First-principles data

DFT-PBEsol run on Hf5In3 (#193), neutral In monovacancy, 32-site supercell, μ_In at the In-rich limit finished: energy of formation = 2.9 eV
DFT (r2SCAN) run on La2Pd3Zn4Al (#115), neutral He interstitial, 30 atoms per supercell, pure elements as reference finished: energy of formation = 1.8 eV
MS1 run on InAl3P3Sb (#160), neutral In monovacancy, 32 atoms per supercell, pure elements as reference finished: energy of formation = 3.8 eV
GAM run on Mg4CuGa (#15), neutral Mg self-interstitial, 24 atoms per supercell, pure elements as reference (remark: doubtful: it includes the strain energy of another functional's geometry) finished: energy of formation = 0.4 eV
hybrid DFT (HSE06) run on TiAgCu4 (#216), neutral Cu monovacancy, 24 atoms per supercell, pure elements as reference (remark: doubtful: it includes the strain energy of another functional's geometry) finished: energy of formation = 0.7 eV
hybrid DFT (HSE06) run on Ca4Al3Si (#25), neutral Al self-interstitial, 32 atoms per supercell, pure elements as reference (remark: doubtful: it includes the strain energy of another functional's geometry) finished: energy of formation = 0.6 eV
DFT-PBEsol run on HfNi4P2 (#136), neutral P-on-Ni antisite defect, 28 atoms per supercell, pure elements as reference finished: energy of formation = 1.4 eV
HSE06+D3(BJ) run on BiSb5Se2Te7 (#156), neutral Sb monovacancy (site 5 of 5), 45 atoms per supercell, pure elements as reference (remark: doubtful: it includes the strain energy of another functional's geometry) finished: energy of formation = 2.3 eV
r2SCAN+rVV10 run on PtNi2Ga (I-4m2), neutral Pt-on-Ni antisite (site 2 of 2), 32-atom cell, from the pure elements finished: energy of formation = 0.3 eV
hybrid DFT (HSE06) run on Cd6ZnS2Se5 (R3m), neutral Cd vacancy (site 5 of 6), 42-atom cell, from the pure elements (remark: doubtful: it includes the strain energy of another functional's geometry) finished: energy of formation = 5.0 eV
DFT (LDA) run on CaTlTeI (#160), neutral I self-interstitial, 28 atoms per supercell, pure elements as reference (remark: doubtful: it includes the strain energy of another functional's geometry) finished: energy of formation = 0.1 eV
DFT (r2SCAN) run on NbMo4Pt2Cu (#115), neutral Mo-on-Nb antisite defect, 32 atoms per supercell, pure elements as reference finished: energy of formation = 0.8 eV
hybrid DFT (HSE06) run on double perovskite Ba2MoNiO6, neutral Mo-on-Ni antisite defect, 40 atoms per supercell, pure elements as reference (remark: not the ground state; doubtful: it includes the strain energy of another functional's geometry) finished: energy of formation = 0.1 eV
DFT-PBEsol run on NbWMo2 (Fm-3m), neutral Nb vacancy, 32-atom cell, from the pure elements finished: energy of formation = 4.4 eV
MACE-MPA-0 (machine-learned potential) run on VSn3S8 (#166), neutral Sn-on-S antisite defect (next to 2 Sn and 1 V), 24 atoms per supercell, pure elements as reference finished: energy of formation = 0.5 eV
hybrid DFT (HSE06) run on WPt4Cu3 (C2/m), neutral Cu-on-Pt antisite, 32-atom cell, from the pure elements (remark: doubtful: it includes the strain energy of another functional's geometry) finished: energy of formation = 0.9 eV